GaAl6 (space group C2/m), neutral Al vacancy (next to 12 Al), 35-atom cell | DFT-PBEsol | average outward displacement of the defect's nearest neighbors: -0.048 angstrom | max. displacement of host atoms: 0.058 angstrom
monoclinic scandium gallium oxide (ScGa3O6) (space group Cm, monoclinic), neutral V_Ga (site 2 of 3), calculated in a cell of 30 atoms | DFT-PBEsol | average outward displacement of the defect's nearest neighbors: 0.199 angstrom | max. displacement of host atoms: 0.331 angstrom
Mg7ZnO8 (space group Cmmm), neutral Zn-on-Mg antisite (site 4 of 4), 64-atom cell | DFT (r2SCAN) | average outward displacement of the defect's nearest neighbors: 0.024 angstrom | max. displacement of host atoms: 0.026 angstrom
rhombohedral Ge3Si (space group R-3m, rhombohedral), neutral Si_Ge (site 1 of 3), calculated in a cell of 72 atoms | DFT-PBE | average outward displacement of the defect's nearest neighbors: -0.043 angstrom | max. displacement of host atoms: 0.049 angstrom